Mg3Hg2Cd (Pmma) by DFT (r2SCAN) => cell volume per atom 20.7 Å3/atom
Pb2Ta2O7 (Ima2) by DFT (r2SCAN) => clamped-ion permittivity ε_∞ computed with the r2SCAN functional 5.74
TiSi2O6 (P43212) by r²SCAN+rVV10 => pressure dependence of the mean index of refraction d⟨n⟩/dP 56.85 10⁻³ per GPa, largest stress-optical coefficient 13.6 per TPa, maximum M_2 (longitudinal acoustic mode) 15.2 10⁻¹⁵ s³/kg, largest Brillouin scattering figure of merit n⁷p²/ρv 298 10⁻⁹ m² s/kg
Ag2ZnCl6 (C2) by r²SCAN+rVV10 => mass per unit volume 3.95 g cm⁻³, energy above the convex hull of competing phases 23 meV/atom, atomisation energy per atom 2.60 eV per atom, Fermi-level density of states 0.18 per eV per atom